Computed values

| compound | symmetry | case | functional | remark | result |
|---|---|---|---|---|---|
| GaN3Sc2 | P-3m1 | - | r2SCAN | - | E_form -1.52 eV/atom |
| Al5BGa2N8 | P3m1 | - | PW91 | - | hole eff. mass (directional harmonic avg.) 0.723 m0 |
| H3KMn | Pm-3m | ferromagnetic | WC | doubtful | density of states within about 0.4 eV of the Fermi energy 0.337 states/eV per atom; spin polarisation near the Fermi level -63.06 % |
| GaAlAsSb | P3m1 | +1.6% uniaxial strain along [0001] | r2SCAN | without LO-TO splitting | highest phonon wavenumber at q = 0 (without LO–TO splitting) 323 1/cm |
| CNNb2 | R-3m | +1.6% [0001] uniaxial strain, lateral dimensions fixed | PET-MAD-S 1.6 (machine-learned potential) | - | lowest zone-center optical phonon frequency (negative if imaginary) 151.6 1/cm |
| LuSbPNF2 | Pm | +0.8% biaxial strain in the (010) plane | PBE | - | energy difference ΔE with respect to the unstrained lattice 0.774 meV/atom; average in-plane normal stress (+ tensile, − compressive) 1.052 GPa |
| AlGaP2 | P3m1 | +1.5% [11-20] uniaxial strain, lateral dimensions fixed | PBE | - | low-frequency dielectric constant 11.7 |
| C2TiVW | R3m | - | r2SCAN | - | volume per atom 11.1 Å3/atom |
| FeH2O2 | - | two-dimensional structure, isotropic in-plane strain of +0.5% | MACE-MPA-0 (machine-learned potential) | - | lowest zone-center optical phonon frequency (negative if imaginary) 188.5 1/cm |
| CrVO4-type O4PV | Cmcm | -2.25% biaxial strain parallel to (001), zero out-of-plane strain | PBEsol | - | total magnetic moment per atom 0.33 μB per atom |
| AgLaOSe | P3m1 | - | SevenNet-l3i5+D3(BJ) (machine-learned potential) | - | E_form -1.68 eV/atom |
| Pb2ZrTiO6 | R3m | - | HSE06 | - | calculated bandgap 4.09 eV |
| Sc4GeAlC2 | P-6m2 | +1.5% uniaxial strain along [0001] | PBE | - | calculated bandgap 0.00 eV |
| Ge3N8Sn3 | P-6 | - | HSE06@PBE | - | calculated bandgap 1.97 eV |
| Ag5I2PS4 | Amm2 | - | r2SCAN+D3(BJ) | - | volume per atom 23.6 Å3/atom |
| SiO2 | P212121 | +1.5% biaxial strain in the (100) plane | PBE | - | longest center-to-vertex distance in the O coordination polyhedron 1.626 Å; ε_⊥ (normal to the (100) plane) 0.369 % |
| FeSiY | P4/nmm | - | PBE | - | E_form -0.65 eV/atom |
| AuFOPb | P4/nmm | - | PBE | - | volume per atom 16.3 Å3/atom |
| Mn2SSe | P-6m2 | at 10 gigapascals | PBE | doubtful | density of states within about 0.2 eV of the Fermi energy 0.325 states/eV per atom |
| Al4SSe2Te | P3 | +2% biaxial strain parallel to (0001), zero out-of-plane strain | PBE+D3(BJ) | - | hole eff. mass (directional harmonic avg.) 0.463 m0; energy difference ΔE with respect to the unstrained lattice 6.687 meV/atom; average in-plane normal stress (+ tensile, − compressive) 2.086 GPa |
| Ti4CN3 | Cmmm | - | LDA (VWN) | - | density of states within about 0.2 eV of the Fermi energy 0.371 states/eV per atom |
| Co3GeHf3Si2 | P-62m | - | PBE | - | volume per atom 14.8 Å3/atom |
| CsLi3S2 | P-3m1 | - | PBE | - | Debye temperature (elastic) 136.8 K |
| bcc Ru | - | - | PBE | doubtful: it includes the strain energy of another functional's geometry | E − E_hcp 625.8 meV/atom |